## Ta₂Ni₄Al₃Ga₃ (space group I4/mmm, No. 139)
r²SCAN results
lowest optical-branch frequency at the BZ center (negative for an imaginary mode): 97.14 cm^-1

## Lu2Al2GaN5 (space group R-3m), -1.2% uniaxial strain along [1-100]
r²SCAN results
lowest optical-branch frequency at the BZ center (negative for an imaginary mode): 60.86 cm^-1
mean high-frequency relative permittivity: 7.063
directionally averaged long-wavelength refractive index: 2.658

## PF₃ (space group Ama2, No. 40), pressure: 0.5 GPa
rVV10 results
lowest optical-branch frequency at the BZ center (negative for an imaginary mode): 54.18 cm^-1

## PbHg₂ZnS₄ (space group I4̄2m, No. 121), constrained to the CdHg₂ZnS₄ lattice
GGA-PBEsol results
lowest optical-branch frequency at the BZ center (negative for an imaginary mode): -32.50 cm^-1

## ScSeH (space group P6̄m2, No. 187)
GGA-PBEsol results
lowest optical-branch frequency at the BZ center (negative for an imaginary mode): 245.2 cm^-1

## MgO (space group R3m, No. 160)
r²SCAN results
lowest optical-branch frequency at the BZ center (negative for an imaginary mode): 121.6 cm^-1

## CuAlS₂ (space group P6₃/mmc, No. 194), +1.2% uniaxial strain parallel to [112̄0]
GAM results
lowest optical-branch frequency at the BZ center (negative for an imaginary mode): 25.68 cm^-1
mean high-frequency relative permittivity: 6.087
directionally averaged long-wavelength refractive index: 2.467
expt.: unstrained CuAlS2 (chalcopyrite, I-42d): refractive index = 2.4

## MnRhPtSn (space group F-43m)
PET-OMat-S (machine-learned potential) results
lowest optical-branch frequency at the BZ center (negative for an imaginary mode): 80.96 cm^-1